Computed values

When a neutral Li_i center in NaOH (sodium hydroxide) in No. 57 (24-atom cell, chemical potentials of the pure elements) is calculated with DFT (PBEsol), the formation enthalpy is 1.2 eV.

When a neutral Vac_Zr center in SnZrTe4 in No. 156 (24-atom cell, chemical potentials of the pure elements) is calculated with SevenNet-0 (machine-learned potential) (remark: doubtful: it includes the strain energy of another functional's geometry), the formation enthalpy is 3.2 eV.

When a neutral Ga vacancy in CuGaS2 in R-3m (28-atom cell, from the pure elements) is calculated with DFT (PBEsol), the formation enthalpy is 1.4 eV.

When a neutral F_i center in theta-alumina (30-atom supercell, Al-rich conditions) is calculated with revPBE (remark: doubtful: it includes the strain energy of another functional's geometry), the formation enthalpy is 1.1 eV.

We ran DFT (PBE) on a neutral S_i center in ZnS (zinc sulfide) in No. 8 (30-atom supercell, Zn-rich conditions) (remark: doubtful: it includes the strain energy of another functional's geometry) and found that its formation enthalpy is 4.3 eV.

When a neutral Vac_In center in ordered Al0.5InGa0.5O3 in No. 187 (40-atom cell, chemical potentials of the pure elements) is calculated with r2SCAN meta-GGA (remark: doubtful: it includes the strain energy of another functional's geometry), the formation enthalpy is 9.7 eV.

We ran r2SCAN meta-GGA on a neutral Vac_Co center in ZrCo2Si2 in No. 139 (25-atom cell, chemical potentials of the pure elements) and found that its formation enthalpy is 1.5 eV.

When a neutral Vac_O center in ordered Cd0.5Zn0.5O in No. 115 (biaxially strained by -2.4% in the (001) plane (ordered-cell indices), supercell of 32 atoms, chemical potentials of the pure elements) is calculated with MACE-MPA-0 (machine-learned potential), the formation enthalpy is 3.2 eV.

When a neutral O_i center in GaInO3 in No. 161 (40-atom cell, chemical potentials of the pure elements) is calculated with DFT-LDA (remark: doubtful: it includes the strain energy of another functional's geometry), the formation enthalpy is 1.6 eV.

We ran MACE-MPA-0 (machine-learned potential) on a neutral Pt interstitial in Pt in Fm-3m (27-atom cell, from the pure elements) and found that its formation enthalpy is 7.9 eV.

We ran DFT (PBEsol) on a neutral Al vacancy in B2 IrAl in Pm-3m (32-atom cell, Al-rich) and found that its formation enthalpy is 2.1 eV.

When a neutral Vac_Co center (next to 8 Fe, 3 Ni and 1 Pd) in Ni2PdCo3Fe6 in No. 65 (24-atom cell, chemical potentials of the pure elements) is calculated with DFT (PBEsol), the formation enthalpy is 1.9 eV.

When a neutral Vac_Ge center (next to 1 C) in Ge3C in No. 186 (32-atom supercell, C-rich conditions) is calculated with DFT (PBEsol), the formation enthalpy is 0.8 eV.

When a neutral P-on-As antisite in CaFe2PAs in I4mm (25-atom cell, from the pure elements) is calculated with DFT-LDA (remark: doubtful: it includes the strain energy of another functional's geometry), the formation enthalpy is -0.8 eV.

When a neutral Vac_O center in IrK4O4 in No. 87 (36-atom cell, chemical potentials of the pure elements) is calculated with MACE-MPA-0 (machine-learned potential), the formation enthalpy is 3.4 eV.

We ran DFT (PBEsol) on a neutral H interstitial in beta-Ti3Au in Pm-3n (32-atom cell, Au-rich) and found that its formation enthalpy is -0.7 eV.

When a neutral Vac_Se center (site 2 of 2) in ordered MoSSe0.5Te0.5 in No. 156 (36-atom cell, chemical potentials of the pure elements) is calculated with vdW-DF2 (remark: doubtful: it includes the strain energy of another functional's geometry), the formation enthalpy is 1.8 eV.

We ran DFT-LDA on a neutral Vac_Co center in CoSr2LiN2 in No. 136 (24-atom cell, chemical potentials of the pure elements) (remark: doubtful: it includes the strain energy of another functional's geometry) and found that its formation enthalpy is 2.3 eV.

We ran DFT (PBEsol) on a neutral Va_O center (2-fold site) in MgV2O6 (magnesium metavanadate) in No. 12 (27-atom cell, chemical potentials of the pure elements) and found that its formation enthalpy is 4.6 eV.

We ran SevenNet-0 (machine-learned potential) on a neutral H interstitial in Cs2LiSbCl6 in P4/mmm (30-atom cell, from the pure elements) and found that its formation enthalpy is -0.1 eV.

We ran PBE+D3 on a neutral S_Te center in ordered ZnS0.5Te0.5 in No. 160 (28-atom cell, chemical potentials of the pure elements) (remark: doubtful: it includes the strain energy of another functional's geometry) and found that its formation enthalpy is -0.9 eV.

We ran PET-OMat-S (machine-learned potential) on a neutral P_Al center (next to 2 As and 2 P) in ordered AlP0.8As0.2 in No. 8 (30-atom cell, chemical potentials of the pure elements) and found that its formation enthalpy is 2.7 eV.

We ran DFT (PBEsol) on a neutral Vac_Al center in AlN (aluminum nitride) in No. 166 (+0.8% biaxial (111) strain, 32-atom supercell, N-rich conditions) and found that its formation enthalpy is 5.1 eV.

When a neutral Vac_O center (site 3 of 3) in ordered Ge0.25Si0.75O2 in No. 65 (24-atom cell, chemical potentials of the pure elements) is calculated with optB86b-vdW (remark: doubtful: it includes the strain energy of another functional's geometry), the formation enthalpy is 5.0 eV.